Simulation summary

According to r2SCAN+rVV10, the reaction Hf(NMe2)4 → C8H23HfN4* + H* (by C-H scission; Hf(NMe2)4 = tetrakis(dimethylamido)hafnium) at a full inhibitor layer of p-toluidine (bound by toluidine → C7H8N* + ½ H2; 1.9 per nm²), less one molecule per cell, on bare Ru(0001) (1.57 nm² cell) (remark: not checked against measurements) has a transition-state energy (relative to the separated reactants) of -2.12 eV, an activation barrier (from the adsorbed state) of 0.29 eV, a shift of the transition-state energy by the inhibitor (inhibited less uninhibited surface, each at its best site) of 1.45 eV and a reaction energy (from the separated reactants to the adsorbed products) of -2.92 eV.
At the optB88-vdW//r2SCAN+rVV10 level, the reaction MoCl5 → MoCl4* + Cl* at a full inhibitor layer of octylphosphonic acid (bound by OctPO3H2 → PC8H18O3* + ½ H2; 5.0 per nm²) on bare TiN(100) surface (in-plane cell area 1.78 nm²) (remark: not checked against measurements; an unconfirmed saddle) shows a transition-state energy (relative to the separated reactants) of 0.04 eV and a shift of the transition-state energy by the inhibitor (inhibited less uninhibited surface, each at its best site) of 5.11 eV.